Computed values

Task: estimate the HLE16 result for Al3In4Sb7 in Cm.
Answer: computed widest band gap in the vicinity of the Fermi level 0.201 eV and computed HOMO-LUMO energy gap ΔE_HL 0.201 eV

Task: estimate the DFT (PBEsol) result for the (101) surface of Zr5GaSn2 in I4/mcm (12.2 Å film).
Answer: electronic DOS in a window of about ±0.2 eV centered on the Fermi energy 1.006 states/eV per atom

Task: estimate the DFT-LDA result for a P-on-S substitution (site 2 of 3) in Pb2STe in P1 (1 in 6) (remark: doubtful: it includes the strain energy of another functional's geometry).
Answer: substitution energy E_sub 1.88 eV

Task: estimate the HSE06 hybrid DFT result for a neutral missing Pt atom (site 2 of 3) in AlGa3Pt4La2 in P-4m2 (30-atom cell, from the pure elements) (remark: doubtful: it includes the strain energy of another functional's geometry).
Answer: defect formation energy 1.71 eV